Simulation summary

Compound, Space group, Case, Method, Remark, Result
clean Ru(0001) surface, -, "reaction Hf(NMe2)4 → Hf(NMe2)3* + NMe2* (Hf(NMe2)4 = tetrakis(dimethylamido)hafnium) at a full inhibitor layer of acetic acid (bound by AcOH → C2H3O2* + ½ H2; 7.6 per nm²), 1.57 nm² cell, gas at 10 Pa", transition-state theory on rev-vdW-DF2//r2SCAN+rVV10, "not checked against measurements; from a constrained structure, not a true saddle; the inhibitors move aside, over an unknown barrier; with estimated vibrations", log10[k(250 °C)/s⁻¹] for the adsorbed precursor state reacting -42.8
Ti2AlC, P63/mmc, Ag migration by the interstitial mechanism, r²SCAN, -, m_Ag at the TS 0.0 Bohr magnetons; saddle-point relaxation volume 14.5 Å3; shortest Ag-Al interatomic distance at the saddle point 2.31 angstrom; shortest Ag-Ti interatomic distance at the saddle point 2.62 angstrom